Simulation summary

Within rev-vdW-DF2, the band of the O-H stretch of OH bonded to Hf (the highest in wavenumber of 3 such; one mode per cell) at the reacting site after the step O-Hf(NEtMe)(OH)2* + H2O → O-Hf(OH)3* + HNEtMe (earlier: Hf(NEtMe)4 binds at O-H and loses NEtMe as HNEtMe, then H2O replaces the grafted group's NEtMe with OH, releasing HNEtMe (twice)) on α-cristobalite SiO2(101) with 4.9 single silanols per nm² (1.6 nm² cell) (remark: such values missed their lab check in r2SCAN+rVV10; the product may have lower forms) is found to have a ν̃_harm of 3803 cm⁻¹.